DFT results

When the reaction Si-O + HBr → Si-Br + H-O of one molecule with one Si-O bond in normal-density SiO2 continuous random network generated by bond switching (before reaction, molecule next to a 1.61 Å scissile bond chosen as representative, where the attacked silicon has 4 O ligands and the leaving oxygen binds 2 Si at 146° to the bond) is calculated with r2SCAN+rVV10 (remark: the glass is a bond-switching model), the Si–O distance (attacked atom to leaving atom) is 1.60 Å, the internuclear distance r between the attacked silicon and the bromine of the attacking molecule is 3.19 Å, the internuclear distance r from the transferred H to the Br of the attacking molecule is 1.42 Å and the distance of the transferred hydrogen atom from the leaving oxygen atom is 4.03 Å.